orthorhombic P (Cmce), black-P-type (axes a < c < b), uniaxial tensile stress along [100] by r2SCAN+rVV10 => distance between the P-P neighbours that the load stretches most (at 0% tensile strain) 2.211 Å, distance between the P-P neighbours that the load stretches most (at 1% tensile strain) 2.220 Å, distance between the P-P neighbours that the load stretches most (at 2.5% tensile strain) 2.234 Å, distance between the P-P neighbours that the load stretches most (at 5% tensile strain) 2.258 Å, distance between the P-P neighbours that the load stretches most (at 7.5% tensile strain) 2.282 Å, distance between the P-P neighbours that the load stretches most (at 10% tensile strain) 2.306 Å